amorphous InGaO_x (In/Ga = 2/1), O atom (bonded to 3 In; to 3 In and 1 Ga without the defect; 2.27 Å from the defect) at an O vacancy (charge +2; the missing O was bonded to 4 In; nearest metals In at 2.1 Å, In at 2.2 Å, In at 2.4 Å, In at 2.7 Å and In at 3.2 Å) by HSE06 on r2SCAN geometries (remark: such values missed their lab check; a learned potential made the glass) → nuclear quadrupole coupling constant C_Q of ¹⁷O 3.66 MHz
amorphous phase of In-Ga-Zn-O with 10:1:1 cation stoichiometry, O atom (bonded to 2 In and 1 Ga; 3.16 Å from the defect) at an O vacancy (charge 0; the missing O was bonded to 3 In and 1 Ga; nearest metals Ga at 1.5 Å, In at 2.2 Å, In at 2.2 Å, In at 2.8 Å and In at 3.6 Å) by r2SCAN (remark: such values missed their lab check; a learned potential made the glass; the structure isn't a minimum in HSE06; includes a lasting rearrangement of the glass) → nuclear quadrupole coupling constant C_Q of ¹⁷O 5.00 MHz, quadrupolar asymmetry parameter η_Q 0.08
amorphous phase of In-Ga-Zn-O with 5:1:6 cation stoichiometry, O atom (bonded to 2 In and 2 Zn; 3.03 Å from the defect) at an O vacancy (charge 0; the missing O was bonded to 4 Zn; nearest metals Zn at 1.5 Å, Zn at 1.6 Å, Zn at 1.7 Å, Zn at 2.9 Å and Zn at 3.2 Å) by LAK on r2SCAN geometries (remark: such values missed their lab check; a learned potential made the glass) → nuclear quadrupole coupling constant C_Q of ¹⁷O 3.63 MHz
amorphous In-Ga oxide (In:Ga = 1:1), O atom (bonded to 2 In and 1 Ga; 3.68 Å from the defect) at interstitial H (charge +1; as a hydroxyl; nearest metals In at 2.4 Å, Ga at 2.4 Å, Ga at 2.5 Å, In at 2.6 Å and In at 3.8 Å) by HSE06 on r2SCAN geometries (remark: such values missed their lab check; a learned potential made the glass) → nuclear quadrupole coupling constant C_Q of ¹⁷O 5.35 MHz
amorphous InGaO_x (In/Ga = 1/2), O atom (bonded to 1 In and 2 Ga; 3.54 Å from the defect) at an O vacancy holding one H (charge +1; as H on metal; the missing O was bonded to 1 In and 2 Ga; nearest metals Ga at 1.7 Å, In at 2.0 Å, Ga at 2.6 Å, Ga at 3.3 Å and In at 3.4 Å) by r2SCAN (remark: such values missed their lab check; a learned potential made the glass) → nuclear quadrupole coupling constant C_Q of ¹⁷O 6.34 MHz, quadrupolar asymmetry parameter η_Q 0.32
amorphous GaZnO_x (Ga/Zn = 5/1), O atom (neighbours Ga at 1.86 Å (which has 4 O), Ga at 1.86 Å (4 O), Ga at 1.97 Å (4 O); 2.4 Å from the defect) at an O vacancy (charge 0; the missing O was bonded to 3 Ga; nearest metals Ga at 1.4 Å, Ga at 1.6 Å, Ga at 2.0 Å, Ga at 2.8 Å and Zn at 3.1 Å) by LAK on r2SCAN geometries (remark: such values missed their lab check; a learned potential made the glass) → nuclear quadrupole coupling constant C_Q of ¹⁷O 5.44 MHz, quadrupolar asymmetry parameter η_Q 0.87
amorphous GaZnO_x (Ga/Zn = 2/1), O atom (bonded to 2 Ga and 1 Zn; 3.02 Å from the defect) at an O vacancy with two H 3.4 and 5.8 Å away (charge +2; as one H on metal and a hydroxyl; the missing O was bonded to 2 Ga and 1 Zn; the metals nearest to the vacant site are Ga at 1.7 Å, Ga at 2.0 Å, Zn at 2.2 Å, Ga at 3.3 Å and Zn at 3.4 Å) by r2SCAN (remark: such values missed their lab check; a learned potential made the glass; includes a lasting rearrangement of the glass) → nuclear quadrupole coupling constant C_Q of ¹⁷O 4.66 MHz, quadrupolar asymmetry parameter η_Q 0.69
amorphous GaZnO_x (Ga/Zn = 1/5), O atom (bonded to 1 Ga and 3 Zn; 3.93 Å from the defect) at interstitial H (charge +1; as a hydroxyl; nearest metals Zn at 2.3 Å, Zn at 2.5 Å, Zn at 2.5 Å, Zn at 2.6 Å and Zn at 2.7 Å) by LAK on r2SCAN geometries (remark: such values missed their lab check; a learned potential made the glass) → nuclear quadrupole coupling constant C_Q of ¹⁷O 3.24 MHz
amorphous In-Zn oxide (In:Zn = 1:5), O atom (bonded to 1 In and 3 Zn; 3.97 Å from the defect) at an O vacancy holding one H (charge -1; as H on metal; the missing O was bonded to 2 In and 1 Zn; nearest metals In at 1.7 Å, Zn at 1.8 Å, In at 2.6 Å, Zn at 2.8 Å and In at 3.0 Å) by HSE06 on r2SCAN geometries (remark: such values missed their lab check; a learned potential made the glass; it may ionize in a larger cell; metals trap two of the electrons, and in HSE06 such forms are almost never as stable as charge +1) → nuclear quadrupole coupling constant C_Q of ¹⁷O 2.59 MHz
amorphous phase of In-Ga-Zn-O with 2:3:1 cation stoichiometry, O atom (bonded to 2 In, 1 Ga and 1 Zn; 2.90 Å from the defect) at an O vacancy holding one H (charge +1; as H on metal; the missing O was bonded to 2 In and 2 Ga; nearest metals In at 2.1 Å, Ga at 2.2 Å, Ga at 2.4 Å, In at 2.5 Å and Zn at 2.9 Å) by HSE06 on r2SCAN geometries (remark: such values missed their lab check; a learned potential made the glass) → nuclear quadrupole coupling constant C_Q of ¹⁷O 5.99 MHz
amorphous GaZnO_x (Ga/Zn = 1/1), O atom (bonded to 2 Ga and 1 Zn; 3.18 Å from the defect) at an O vacancy (charge +2; the missing O was bonded to 3 Ga; nearest metals Ga at 1.8 Å, Ga at 1.8 Å, Ga at 2.3 Å, Zn at 3.3 Å and Zn at 3.4 Å) by r2SCAN (remark: such values missed their lab check; a learned potential made the glass; includes a lasting rearrangement of the glass) → nuclear quadrupole coupling constant C_Q of ¹⁷O 5.25 MHz, quadrupolar asymmetry parameter η_Q 0.40
amorphous phase of In-Ga-Zn-O with 3:1:2 cation stoichiometry, O atom (bonded to 5 In; to 4 In without the defect; 2.82 Å from the defect) at an O vacancy (charge 0; the missing O was bonded to 4 In; nearest metals In at 2.0 Å, In at 2.1 Å, In at 2.2 Å, In at 2.6 Å and Ga at 3.5 Å) by LAK on r2SCAN geometries (remark: such values missed their lab check; a learned potential made the glass; includes a lasting rearrangement of the glass) → nuclear quadrupole coupling constant C_Q of ¹⁷O 1.35 MHz
amorphous phase of In-Ga-Zn-O with 3:2:1 cation stoichiometry, O atom (bonded to 2 In and 2 Ga; 2.72 Å from the defect) at an O vacancy (charge 0; the missing O was bonded to 1 In, 1 Ga and 2 Zn; nearest metals In at 1.7 Å, Zn at 1.9 Å, Zn at 2.2 Å, Ga at 2.6 Å and In at 3.6 Å) by r2SCAN (remark: such values missed their lab check; a learned potential made the glass; includes a lasting rearrangement of the glass; the sign means little, as η is near 1) → nuclear quadrupole coupling constant C_Q of ¹⁷O -4.02 MHz, quadrupolar asymmetry parameter η_Q 0.95
am-In2O3, O atom (bonded to 3 In; 3.83 Å from the defect) at an O vacancy (charge +2; the missing O was bonded to 4 In; nearest metals In at 2.2 Å, In at 2.6 Å, In at 2.7 Å, In at 2.8 Å and In at 3.6 Å) by LAK on r2SCAN geometries (remark: such values missed their lab check; a learned potential made the glass; includes a lasting rearrangement of the glass) → nuclear quadrupole coupling constant C_Q of ¹⁷O 4.95 MHz
amorphous phase of In-Ga-Zn-O with 1:4:1 cation stoichiometry, O atom (bonded to 2 Ga and 1 Zn at 1.81 to 1.96 Å), no defects, quench #3 by HSE06 on r2SCAN geometries (remark: such values missed their lab check; a learned potential made the glass) → nuclear quadrupole coupling constant C_Q of ¹⁷O 5.17 MHz
amorphous InZnO_x (In/Zn = 1/3), O atom (bonded to 4 Zn; 2.98 Å from the defect) at an O vacancy holding one H (charge +1; as H on metal; the missing O was bonded to 2 In and 2 Zn; nearest metals Zn at 1.9 Å, Zn at 2.2 Å, In at 2.4 Å, In at 2.4 Å and Zn at 3.1 Å) by HSE06 on r2SCAN geometries (remark: such values missed their lab check; a learned potential made the glass) → nuclear quadrupole coupling constant C_Q of ¹⁷O 1.87 MHz
amorphous InZnO_x (In/Zn = 5/1), O atom (bonded to 4 In; 2.71 Å from the defect) at an O vacancy holding two H (charge 0; as two H on metals; the missing O was bonded to 3 In; nearest metals In at 1.8 Å, In at 2.3 Å, In at 2.4 Å, In at 3.1 Å and In at 3.3 Å) by r2SCAN (remark: such values missed their lab check; a learned potential made the glass) → nuclear quadrupole coupling constant C_Q of ¹⁷O 2.57 MHz, quadrupolar asymmetry parameter η_Q 0.12
amorphous In-Ga oxide (In:Ga = 3:1), O atom (bonded to 3 In; 2.55 Å from the defect) at an O vacancy with one H 2.3 Å away (charge -1; as H on metal; the missing O was bonded to 4 In; the metals nearest to the vacant site are Ga at 1.6 Å, In at 2.2 Å, In at 2.3 Å, In at 2.6 Å and In at 3.7 Å) by LAK on r2SCAN geometries (remark: such values missed their lab check; a learned potential made the glass; it may ionize in a larger cell; metals trap two of the electrons, and in HSE06 such forms are almost never as stable as charge +1) → nuclear quadrupole coupling constant C_Q of ¹⁷O 4.45 MHz
InGaZnO4 (amorphous, quench rate = 270 K/ps), O atom (bonded to 3 In and 1 Ga; to 2 In and 1 Ga without the defect; 3.63 Å from the defect) at an O vacancy with one H 3.6 Å away (charge -1; as H on metal; the missing O was bonded to 2 In and 1 Ga; the metals nearest to the vacant site are Zn at 1.5 Å, In at 1.9 Å, Zn at 2.1 Å, Zn at 2.6 Å and Ga at 3.0 Å) by HSE06 on r2SCAN geometries (remark: such values missed their lab check; a learned potential made the glass; metals trap two of the electrons, and in HSE06 such forms are almost never as stable as charge +1; includes a lasting rearrangement of the glass) → nuclear quadrupole coupling constant C_Q of ¹⁷O 4.43 MHz
amorphous phase of In-Ga-Zn-O with 1:3:2 cation stoichiometry, O atom (bonded to 1 Ga and 2 Zn; to 1 Ga and 3 Zn without the defect; 2.96 Å from the defect) at an O vacancy holding two H (charge 0; as two H on metals; the missing O was bonded to 2 Ga and 2 Zn; nearest metals Zn at 1.9 Å, Ga at 2.0 Å, Ga at 2.1 Å, Zn at 2.4 Å and Zn at 3.4 Å) by LAK on r2SCAN geometries (remark: such values missed their lab check; a learned potential made the glass) → nuclear quadrupole coupling constant C_Q of ¹⁷O 3.68 MHz
amorphous InZnO_x (In/Zn = 1/2), O atom (bonded to 1 In and 3 Zn at 1.95 to 2.28 Å), no defects, quench #3 by r2SCAN (remark: such values missed their lab check; a learned potential made the glass) → nuclear quadrupole coupling constant C_Q of ¹⁷O 3.51 MHz, quadrupolar asymmetry parameter η_Q 0.51
amorphous GaZnO_x (Ga/Zn = 1/2), O atom (bonded to 4 Zn; 3.18 Å from the defect) at interstitial H (charge -1; as H on metal; nearest metals Ga at 1.7 Å, Zn at 1.7 Å, Ga at 2.6 Å, Zn at 2.9 Å and Zn at 3.3 Å) by LAK on r2SCAN geometries (remark: such values missed their lab check; a learned potential made the glass; usually not the lowest form at this charge) → nuclear quadrupole coupling constant C_Q of ¹⁷O -1.30 MHz
am-Ga2O3, O atom (bonded to 3 Ga at 1.84 to 2.06 Å), no defects, quench #7 by r2SCAN (remark: such values missed their lab check; a learned potential made the glass) → nuclear quadrupole coupling constant C_Q of ¹⁷O 5.11 MHz, quadrupolar asymmetry parameter η_Q 0.84
amorphous phase of In-Ga-Zn-O with 1:1:4 cation stoichiometry, O atom (bonded to 1 In and 2 Zn; 3.42 Å from the defect) at interstitial H (charge +1; as a hydroxyl; nearest metals Zn at 2.4 Å, Zn at 2.5 Å, Zn at 2.5 Å, Zn at 2.7 Å and In at 3.2 Å) by HSE06 on r2SCAN geometries (remark: such values missed their lab check; a learned potential made the glass) → nuclear quadrupole coupling constant C_Q of ¹⁷O 5.58 MHz